Computed values

| formula | space group | case | functional | result |
|---|---|---|---|---|
| (010) Sr₄SbBr₅ surface | C2/m | film 9.2 angstroms in thickness | r2SCAN | surface energy 0.42 J m-2 |
| PtPd₂Al | I4/mcm | - | r2SCAN | a-axis length 5.386 Å; c 8.033 Å |
| Cs2ThI6 | - | (111) film, about 14 Å thick (on the ordered crystal's own axes), with Br for the outermost I | HSE12 | theoretical lowest direct bandgap 4.663 eV |
| Rb₂MnF₅ | P4/mmm | manganese-site titanium, on 1 of 4 sublattice sites | PBE0 | theoretical energy gap between occupied and unoccupied states 2.821 eV; total spin moment per cell 5 Bohr magnetons; maximum site-projected spin moment 4.378 Bohr magnetons |